{"formula": "A15 IrMo₃", "case": "(1 1 0) slab", "xc": "PBEsol", "work function φ [eV]": 4.4}